crystal & symmetry & theory & formation energy [eV/atom] \\
\hline
Pt2ZnP & Pmn21 & DFT (r2SCAN) & -0.46 \\
cubic U$_3$Co$_3$Sb$_4$ & I-43d & DFT (r2SCAN) & -0.48 \\